According to optB88-vdW//rev-vdW-DF2, the elementary step Si(CH3)(OC(CH3)(CHC(CH3)(O)))* → SiOC(CH3)(CHC(CH3)(O))* + CH3* over Ru(0001) (remark: not checked against measurements) has a reaction energy (each species adsorbed separately) of 0.49 eV.